crystal, system, theory, remark, result
amorphous InGaZnO4 quenched at 3 K/ps, "O atom (bonded to 2 In and 2 Zn at 2.03 to 2.39 Å), defect-free, quenched sample 8", r²SCAN with semicore states, such values missed their lab check; a learned potential made the glass, C_Q(¹⁷O) 2.22 MHz
amorphous Ga2O3, "O atom (bonded to 4 Ga; 2.77 Å from the defect) at interstitial H (charge -1; as H on metal; nearest metals Ga at 1.6 Å, Ga at 2.8 Å, Ga at 2.9 Å, Ga at 3.0 Å and Ga at 3.2 Å)", r2SCAN, such values missed their lab check; a learned potential made the glass; usually not the lowest form at this charge, C_Q(¹⁷O) 3.19 MHz; asymmetry η_Q of the quadrupole coupling tensor 0.40
amorphous InGaO_x (In/Ga = 1/2), "O atom (bonded to 3 Ga at 1.86 to 1.95 Å), defect-free, quenched sample 1", r²SCAN with semicore states, such values missed their lab check; a learned potential made the glass, C_Q(¹⁷O) 4.35 MHz
amorphous InZnO_x (In/Zn = 2/1), "O atom (bonded to 3 In and 1 Zn; 3.38 Å from the defect) at interstitial H (charge -1; as H on metal; nearest metals Zn at 1.7 Å, In at 1.8 Å, Zn at 3.0 Å, In at 3.2 Å and In at 3.3 Å)", LAK on r²SCAN geometries, such values missed their lab check; a learned potential made the glass; usually not the lowest form at this charge, C_Q(¹⁷O) 2.96 MHz
amorphous indium gallium zinc oxide with an atomic ratio of In:Ga:Zn = 4:2:3, "O atom (bonded to 1 In, 1 Ga and 1 Zn; 3.34 Å from the defect) (the higher in coupling of 2 such) at an O vacancy holding one H (charge -1; as H on metal; the missing O was bonded to 2 In and 2 Zn; nearest metals In at 2.1 Å, Zn at 2.2 Å, Zn at 2.3 Å, In at 2.4 Å and In at 2.8 Å)", LAK on r²SCAN geometries, "such values missed their lab check; a learned potential made the glass; it may ionize in a larger cell; metals trap two of the electrons, and in HSE06 such forms are almost never as stable as charge +1", C_Q(¹⁷O) 4.92 MHz
amorphous indium gallium zinc oxide with an atomic ratio of In:Ga:Zn = 5:1:3, "O atom (bonded to 1 In, 1 Ga and 2 Zn; 3.40 Å from the defect) at an O vacancy (charge +2; the missing O was bonded to 3 In and 1 Ga; nearest metals In at 2.3 Å, In at 2.3 Å, Ga at 2.5 Å, In at 2.6 Å and In at 3.4 Å)", HSE06 on r²SCAN geometries, such values missed their lab check; a learned potential made the glass, C_Q(¹⁷O) 3.74 MHz
amorphous InGaO_x (In/Ga = 3/1), "O atom (bonded to 3 In; to 4 In without the defect; 3.50 Å from the defect) at interstitial H (charge +1; as a hydroxyl; nearest metals In at 2.7 Å, In at 2.8 Å, In at 2.8 Å, In at 3.0 Å and In at 3.0 Å)", r2SCAN, such values missed their lab check; a learned potential made the glass; includes a lasting rearrangement of the glass, C_Q(¹⁷O) -3.80 MHz; asymmetry η_Q of the quadrupole coupling tensor 0.66
amorphous InGaO_x (In/Ga = 1/1), "O atom (bonded to 1 In and 2 Ga; to 2 In and 2 Ga without the defect; 2.55 Å from the defect) at an O vacancy holding one H (charge -1; as H on metal; the missing O was bonded to 1 In and 2 Ga; nearest metals In at 1.5 Å, Ga at 1.7 Å, Ga at 2.7 Å, Ga at 3.5 Å and In at 3.7 Å)", HSE06 on r²SCAN geometries, "such values missed their lab check; a learned potential made the glass; metals trap two of the electrons, and in HSE06 such forms are almost never as stable as charge +1; the sign means little, as η is near 1", C_Q(¹⁷O) 4.32 MHz
amorphous indium gallium zinc oxide with an atomic ratio of In:Ga:Zn = 1:1:2, "O atom (bonded to 1 In, 1 Ga and 2 Zn; 3.73 Å from the defect) at an O vacancy holding two H (charge 0; as two H on metals; the missing O was bonded to 1 In and 3 Zn; nearest metals Zn at 1.8 Å, In at 2.1 Å, Zn at 2.1 Å, Zn at 2.6 Å and Zn at 3.5 Å)", LAK on r²SCAN geometries, such values missed their lab check; a learned potential made the glass, C_Q(¹⁷O) 3.11 MHz
amorphous indium gallium zinc oxide with an atomic ratio of In:Ga:Zn = 3:1:2, "O atom (bonded to 2 In and 1 Zn; 3.18 Å from the defect) at an O vacancy holding one H (charge +1; as H on metal; the missing O was bonded to 4 In; nearest metals In at 2.0 Å, In at 2.3 Å, In at 2.4 Å, In at 2.4 Å and In at 3.4 Å)", HSE06 on r²SCAN geometries, such values missed their lab check; a learned potential made the glass; the structure isn't a minimum in HSE06; includes a lasting rearrangement of the glass, C_Q(¹⁷O) 5.10 MHz
amorphous InZnO_x (In/Zn = 1/5), "O atom (bonded to 1 In and 3 Zn at 1.93 to 2.26 Å), defect-free, quenched sample 1", LAK on r²SCAN geometries, "such values missed their lab check; a learned potential made the glass; the sign means little, as η is near 1", C_Q(¹⁷O) 0.73 MHz
amorphous indium gallium zinc oxide with an atomic ratio of In:Ga:Zn = 3:2:1, "O atom (bonded to 3 In; 3.30 Å from the defect) at interstitial H (charge +1; as a hydroxyl; nearest metals Ga at 2.4 Å, Ga at 2.7 Å, In at 2.8 Å, Ga at 3.1 Å and Ga at 3.4 Å)", LAK on r²SCAN geometries, such values missed their lab check; a learned potential made the glass, C_Q(¹⁷O) 3.82 MHz
amorphous indium gallium zinc oxide with an atomic ratio of In:Ga:Zn = 1:2:1, "O atom (bonded to 1 In and 2 Ga; 2.72 Å from the defect) at an O vacancy holding one H (charge +1; as H on metal; the missing O was bonded to 1 In and 2 Ga; nearest metals Ga at 1.9 Å, In at 2.0 Å, Ga at 2.9 Å, In at 3.1 Å and Zn at 3.3 Å)", LAK on r²SCAN geometries, such values missed their lab check; a learned potential made the glass; includes a lasting rearrangement of the glass, C_Q(¹⁷O) 4.54 MHz
amorphous indium gallium zinc oxide with an atomic ratio of In:Ga:Zn = 1:3:2, "O atom (bonded to 1 In, 1 Ga and 2 Zn; 2.84 Å from the defect) at interstitial H (charge -1; as a hydroxyl; nearest metals Ga at 2.4 Å, Zn at 2.6 Å, In at 3.0 Å, Ga at 3.1 Å and Zn at 3.3 Å)", LAK on r²SCAN geometries, "such values missed their lab check; a learned potential made the glass; metals trap two of the electrons, and in HSE06 such forms are almost never as stable as charge +1; includes a lasting rearrangement of the glass", C_Q(¹⁷O) 1.77 MHz
amorphous GaZnO_x (Ga/Zn = 2/1), "O atom (bonded to 2 Ga and 1 Zn; 3.74 Å from the defect) at interstitial H (charge -1; as a hydroxyl; nearest metals Ga at 2.5 Å, Ga at 2.5 Å, Zn at 2.6 Å, Zn at 2.7 Å and Ga at 3.1 Å)", LAK on r²SCAN geometries, "such values missed their lab check; a learned potential made the glass; metals trap two of the electrons, and in HSE06 such forms are almost never as stable as charge +1; includes a lasting rearrangement of the glass", C_Q(¹⁷O) 5.62 MHz
amorphous indium gallium zinc oxide with an atomic ratio of In:Ga:Zn = 2:2:1, "O atom (bonded to 2 In, 1 Ga and 1 Zn; 3.62 Å from the defect) at interstitial H (charge -1; as a hydroxyl; nearest metals Zn at 2.5 Å, Ga at 2.5 Å, In at 2.8 Å, Zn at 2.8 Å and In at 3.0 Å)", LAK on r²SCAN geometries, "such values missed their lab check; a learned potential made the glass; metals trap two of the electrons, and in HSE06 such forms are almost never as stable as charge +1", C_Q(¹⁷O) 5.29 MHz
amorphous indium gallium zinc oxide with an atomic ratio of In:Ga:Zn = 1:1:4, "O atom (bonded to 1 Ga and 2 Zn; 3.58 Å from the defect) at an O vacancy (charge 0; the missing O was bonded to 1 In and 3 Zn; nearest metals Zn at 1.5 Å, Zn at 1.7 Å, In at 1.9 Å, Zn at 2.5 Å and Zn at 3.6 Å)", LAK on r²SCAN geometries, "such values missed their lab check; a learned potential made the glass; the sign means little, as η is near 1", C_Q(¹⁷O) -4.39 MHz
amorphous indium gallium zinc oxide with an atomic ratio of In:Ga:Zn = 2:1:2, "O atom (bonded to 2 Ga and 1 Zn; 3.77 Å from the defect) at an O vacancy (charge 0; the missing O was bonded to 2 In and 2 Zn; nearest metals Zn at 1.6 Å, Zn at 1.7 Å, In at 1.9 Å, In at 2.6 Å and Ga at 3.4 Å)", r2SCAN, such values missed their lab check; a learned potential made the glass, C_Q(¹⁷O) 3.99 MHz; asymmetry η_Q of the quadrupole coupling tensor 0.36